Simulation summary

Formula & Space group & Functional & Mean atomic volume [Å3/atom] \\
\hline
Na₄AuI₅ & R-3m & SevenNet-0 (machine-learned potential) & 33 \\